DFT results

crystal, symmetry, system, method, result
Mg5Pd10Si16, F-43m, "(100) surface, ending in Pd over 4 Si", r2SCAN, "shift of the outer Pd atoms toward the vacuum, relative to the slab midplane -0.35 Å"
Fe2 O5 Sr3, No. 71, "(101) surface, terminated by a half-occupied layer of Sr, with Sr and O beneath", r²SCAN+U, "shift of the outer Sr atoms toward the vacuum, relative to the slab midplane -0.28 Å"